First-principles data

- Ag2ZrTe3(100) surface (C2/m), Ag-terminated, with Te beneath: r2SCAN+rVV10 surface energy 0.40 J/m²
- Sc5Rh(20-1) surface (C2/m), terminated by half a layer of Sc, with Sc and Sc beneath: r2SCAN surface energy 1.36 J/m²
- MgCo2B2(103) surface (I4/mmm), Co-terminated, with B beneath: r2SCAN surface energy 2.23 J/m²
- Ca2CrN3 (P-1), (001) surface, ending in N over Ca: r2SCAN surface energy 1.08 J/m²